With r2SCAN, we obtain for a Zn atom (bonded to 5 O; to 4 O without the defect; 3.96 Å from the defect) at interstitial H (charge -1; as H on metal; nearest metals Zn at 1.8 Å, Ga at 1.8 Å, In at 2.1 Å, In at 2.7 Å and Zn at 3.1 Å) in InGaZnO4 (amorphous) (remark: not checked against measurements; a learned potential made the glass; usually not the lowest form at this charge; without the cell's charged background, about 0.2 eV higher per unit of positive charge; with the core hole its sign may differ) a Zn 1s binding energy shift without final-state effects, relative to the Zn average in the defect-free film of -0.32 eV and an initial-state contribution to the Zn 1s binding energy shift, referenced to the same atom with no defect present of -0.19 eV. With r²SCAN+rVV10, we obtain for AlHMe2 adsorbed on hydroxylated α-Al2O3(0001), with 15.3 bridging OH per nm² (coverage 0.73 × 10¹⁴ cm⁻², molecular state) (remark: not checked against measurements; counts from the monomer, though the vapour can be largely dimers) a ΔE_ads (negative means binding) of -1.89 eV.